First-principles data

Crystal; Symmetry; Case; Theory; Remark; Result
sodium hexafluoroplatinate (Na2PtF6); No. 150; negative charge carriers (e⁻); HSE06+SOC; The electrons are so heavy that they may hop rather than move in bands, which the calculation assumes; "Seebeck coefficient at 300 K and a carrier concentration of 1e+18 cm⁻³ -847 μV K⁻¹; Seebeck coefficient at 300 K and a carrier concentration of 1e+19 cm⁻³ -648 μV K⁻¹; Seebeck coefficient at 300 K and a carrier concentration of 1e+20 cm⁻³ -450 μV K⁻¹; Seebeck coefficient at 300 K and a carrier concentration of 1e+21 cm⁻³ -252 μV K⁻¹"
Cu3Mo2O9; No. 62; -; r2SCAN meta-GGA; -; "maximum phonon frequency 998 1/cm; highest zone-center longitudinal optical phonon frequency 998 1/cm; average phonon frequency 362 1/cm; equivalent Debye temperature for the first phonon frequency moment 694 K; width of the largest phonon bandgap 90 1/cm; zero-point vibrational energy (ZPVE) 67.3 meV/atom"
Co3O6Y; No. 12; -; r2SCAN+U; without LO-TO splitting; highest Γ-point phonon frequency 666 1/cm
Ca2Ru3O8; C2/m; -; r2SCAN meta-GGA; without LO-TO splitting; highest Γ-point phonon frequency 636 1/cm
sodium borohydride (NaBH4); No. 62; -; r2SCAN meta-GGA; -; "RMS atomic displacement (H, a axis, 298 K) 0.217 Å; H rms displacement from equilibrium along b, ⟨u_b²⟩^(1/2), at 298 K 0.228 Å; u_rms of H along c at 298 K 0.226 Å"
GeNbRh; No. 62; -; HSE06+SOC; -; "undoped electrical conductivity over relaxation time along the a axis at 300 K 51 ×10¹⁸ per Ω m s; undoped electrical conductivity over relaxation time along the a axis at 600 K 53 ×10¹⁸ per Ω m s; undoped electrical conductivity over relaxation time along the a axis at 900 K 56 ×10¹⁸ per Ω m s; σ_bb/τ at zero doping and T = 300 K 66 ×10¹⁸ per Ω m s; σ_bb/τ at zero doping and T = 600 K 71 ×10¹⁸ per Ω m s; σ_bb/τ at zero doping and T = 900 K 79 ×10¹⁸ per Ω m s"
NaNbO2; P63/mmc; -; r2SCAN meta-GGA; -; "u_rms of Na along c at 298 K 0.077 Å; rms displacement of Na perpendicular to c at 298 K 0.084 Å; u_rms of Nb along c at 298 K 0.048 Å; rms displacement of Nb perpendicular to c at 298 K 0.044 Å; u_rms of O along c at 298 K 0.061 Å; rms displacement of O perpendicular to c at 298 K 0.064 Å"
CuLa3S7Si; No. 173; -; r2SCAN meta-GGA; -; "1D u_rms(La) at 298 K 0.085 Å; 1D u_rms(Cu) at 298 K 0.109 Å; 1D u_rms(Si) at 298 K 0.083 Å; 1D u_rms(S) at 298 K 0.091 Å"
aluminum monotelluride (AlTe); No. 12; -; r2SCAN+rVV10; -; "1D u_rms(Al) at 0 K 0.057 Å; 1D u_rms(Te) at 0 K 0.043 Å"
HfP2O7; Pa-3; -; r2SCAN meta-GGA; -; "NN P–O separation 1.51 Å; NN Hf–O separation 2.05 Å"
O8SnTiZr2; No. 3; -; r2SCAN meta-GGA; signs depend on the cell's orientation; "r22 -6.11 pm/V; r43 -3.04 pm/V; r32 -2.43 pm/V; r61 -2.13 pm/V; r12 -1.75 pm/V; r41 -0.45 pm/V"
Ba4O6Pd; No. 167; -; r2SCAN meta-GGA; -; ΔH_f -2.32 eV per atom
ScSe2; No. 12; holes in the valence band; r2SCAN+SOC; The undoped crystal's own electrons and holes change the coefficient by 10 μV/K or more up to 10¹⁹ per cm³ at 600 K and up to 10¹⁹ at 900 K, and the second set's often at heavier doping and lower temperature too. Those values hang on the gap, and on giving electrons and holes the same relaxation time. r2SCAN usually makes a gap too narrow. HSE06 gives these bands a gap of 0.87 eV; "Seebeck coefficient at 300 K and a carrier concentration of 1e+18 cm⁻³ 438 μV K⁻¹; Seebeck coefficient at 300 K and a carrier concentration of 1e+19 cm⁻³ 245 μV K⁻¹; Seebeck coefficient at 300 K and a carrier concentration of 1e+20 cm⁻³ 90 μV K⁻¹; Seebeck coefficient at 300 K and a carrier concentration of 1e+21 cm⁻³ 38 μV K⁻¹"
AlNOZn; No. 29; -; r2SCAN meta-GGA; -; "largest longitudinal piezoelectric stress constant 1.06 C/m2; largest longitudinal piezoelectric modulus d 5.2 pC/N; largest shear piezoelectric strain coefficient 7.7 pC/N; magnitude of the piezoelectric charge constant under hydrostatic pressure 0.5 pC/N; maximum longitudinal piezoelectric voltage coefficient 53.2 mV m/N; maximum thickness-mode electromechanical coupling coefficient k_t² 3.9 %"
Al2SbAs; P-4m2; -; r2SCAN+rVV10; -; "average on-site harmonic force constant for aluminum 145 N/m; average on-site harmonic force constant for antimony 165 N/m; average on-site harmonic force constant for arsenic 155 N/m"
F6MoSr; No. 148; -; r2SCAN+U; -; "maximum phonon frequency 655 1/cm; highest zone-center longitudinal optical phonon frequency 655 1/cm"
CuTi2; No. 139; -; r2SCAN meta-GGA; -; "phonon contribution to the Helmholtz free energy (T = 50 K) 35 meV/atom; phonon contribution to the Helmholtz free energy (T = 100 K) 32 meV/atom; phonon contribution to the Helmholtz free energy (T = 200 K) 16 meV/atom; phonon contribution to the Helmholtz free energy (T = 298 K) -10 meV/atom; phonon contribution to the Helmholtz free energy (T = 600 K) -134 meV/atom; phonon contribution to the Helmholtz free energy (T = 1000 K) -357 meV/atom"
B7Co3IO13; No. 161; for T = 600 K; r2SCAN+U; -; "frequency at 50% cumulative lattice thermal conductivity 70 1/cm; frequency at 90% cumulative lattice thermal conductivity 465 1/cm"
tetragonal thallium indium ditelluride; -; Te 3d5/2 photoelectron line; HSE06 hybrid DFT; -; binding energy E_B (E_VBM = 0) 569.13 eV
AlVMoO7; Pnma; electrons; HSE06+SOC; -; "Seebeck coefficient at 600 K and a carrier concentration of 1e+18 cm⁻³ -746 μV K⁻¹; Seebeck coefficient at 600 K and a carrier concentration of 1e+19 cm⁻³ -548 μV K⁻¹; Seebeck coefficient at 600 K and a carrier concentration of 1e+20 cm⁻³ -348 μV K⁻¹; Seebeck coefficient at 600 K and a carrier concentration of 1e+21 cm⁻³ -140 μV K⁻¹"
Mn4O8Sr; No. 12; -; r2SCAN+U; -; "phonon contribution to the Helmholtz free energy (T = 50 K) 72 meV/atom; phonon contribution to the Helmholtz free energy (T = 100 K) 71 meV/atom; phonon contribution to the Helmholtz free energy (T = 200 K) 64 meV/atom; phonon contribution to the Helmholtz free energy (T = 298 K) 50 meV/atom; phonon contribution to the Helmholtz free energy (T = 600 K) -27 meV/atom; phonon contribution to the Helmholtz free energy (T = 1000 K) -185 meV/atom"
α-terbium metaborate; -; -; r2SCAN meta-GGA; -; total (electronic + ionic) dielectric constant 8.8
Pr3Au3Bi4; I-43d; -; r2SCAN+rVV10; -; "1D u_rms(Pr) at 298 K 0.092 Å; 1D u_rms(Au) at 298 K 0.100 Å; 1D u_rms(Bi) at 298 K 0.087 Å"
CsMo3Se3; No. 176; -; r2SCAN+SOC; The undoped crystal's own electrons and holes change the coefficient by 10 μV/K or more up to 10²⁰ per cm³ at 300 K, up to 10²⁰ at 600 K and up to 10²⁰ at 900 K, and the second set's often at heavier doping and lower temperature too. Those values, of which some even have their sign reversed, hang on the gap, and on giving electrons and holes the same relaxation time. r2SCAN usually makes a gap too narrow. HSE06 gives these bands a gap of 0.02 eV; "n_i at 300 K 3.7e+19 cm⁻³; n_i at 600 K 6.2e+19 cm⁻³; n_i at 900 K 1e+20 cm⁻³"
RbIO4; I41/a; at 300 K; r2SCAN meta-GGA; -; "intragrain lattice thermal conductivity along a for a grain size of 100 nm 0.85 W/(m·K); lattice thermal conductivity κ_L of an individual 100 nm crystallite along the b axis 0.85 W/(m·K); lattice thermal conductivity along the c axis within a single 100 nm grain 0.76 W/(m·K)"
La2MgNiO6; R-3; at 300 K; r2SCAN+U; -; "ω at 50% κ_ph accumulation (100 nm grains) 105 1/cm; ω at 90% κ_ph accumulation (100 nm grains) 398 1/cm"
ClFYb; No. 129; holes in the valence band; r2SCAN+SOC; "The undoped crystal's own electrons and holes change the coefficient by 10 μV/K or more up to 10¹⁹ per cm³ at 300 K, up to 10²¹ at 600 K and up to 10²¹ at 900 K, and the second set's often at heavier doping and lower temperature too. Those values, of which some even have their sign reversed, hang on the gap, and on giving electrons and holes the same relaxation time. r2SCAN usually makes a gap too narrow. HSE06 gives these bands a gap of 2.61 eV; The holes are so heavy that they may hop rather than move in bands, which the calculation assumes"; "Seebeck coefficient at 900 K and a carrier concentration of 1e+18 cm⁻³ -227 μV K⁻¹; Seebeck coefficient at 900 K and a carrier concentration of 1e+19 cm⁻³ -230 μV K⁻¹; Seebeck coefficient at 900 K and a carrier concentration of 1e+20 cm⁻³ -261 μV K⁻¹; Seebeck coefficient at 900 K and a carrier concentration of 1e+21 cm⁻³ -327 μV K⁻¹"
Fe4Si7Zr4; No. 139; -; r2SCAN meta-GGA; -; "phonon contribution to the Helmholtz free energy (T = 50 K) 47 meV/atom; phonon contribution to the Helmholtz free energy (T = 100 K) 46 meV/atom; phonon contribution to the Helmholtz free energy (T = 200 K) 35 meV/atom; phonon contribution to the Helmholtz free energy (T = 298 K) 15 meV/atom; phonon contribution to the Helmholtz free energy (T = 600 K) -85 meV/atom; phonon contribution to the Helmholtz free energy (T = 1000 K) -277 meV/atom"
CuCr2Te4; Fd-3m; -; GGA-PBEsol; -; "300 K current-weighted mean free path of conduction electrons 16 nm; transport spin polarization P (majority minus minority) -69 %"
CaCoN3; No. 12; -; r2SCAN meta-GGA; -; cell volume per atom 14.7 Å^3/atom
Br2F8K; No. 12; -; r2SCAN+rVV10; "has imaginary modes; without LO-TO splitting"; highest Γ-point phonon frequency 561 1/cm
BeCdS2; No. 33; -; r2SCAN meta-GGA; -; "conduction-band Fröhlich electron–phonon coupling constant 0.738; E_b (electron polaron) 33 meV; e⁻ polaron eff. mass 0.33 m_0; hole Fröhlich parameter α_h 1.33; hole-polaron binding energy E_b 59 meV; effective LO phonon energy ħω_LO 44 meV"